Calculations on rhombohedral Al<sub>2</sub>Sc<sub>2</sub>YN<sub>5</sub> (space group R3m) with DFT-r2SCAN yield a formation energy of -1.7 eV/atom. Calculations on NbSnAs (space group P4/nmm) with SevenNet-l3i5 (machine-learned potential) yield a formation energy of -0.2 eV/atom. Calculations on HgZnSeTe (space group R3m) with DFT-PBEsol yield a formation energy of -0.3 eV/atom. Calculations on rhombohedral Al<sub>2</sub>Ga<sub>4</sub>InSb<sub>7</sub> (space group R3m) with DFT-r2SCAN yield a formation energy of -0.2 eV/atom. With revTPSS, we obtain for Pb3HgS4 (space group P4/mmm) a formation energy of -0.4 eV/atom. With mBEEF, we obtain for trigonal MoTiSiC<sub>3</sub> (space group P3m1) (remark: doubtful: it includes the strain energy of another functional's geometry) a formation energy of 0.1 eV/atom. With PET-OMAD-S (machine-learned potential), we obtain for triclinic Ta<sub>7</sub>Hf<sub>2</sub>C<sub>6</sub> (space group P1) a formation energy of -0.7 eV/atom. With DFT (LDA), we obtain for tetragonal BiSr<sub>2</sub>I (space group P4/mmm) (remark: doubtful: it includes the strain energy of another functional's geometry) a formation energy of -1.4 eV/atom.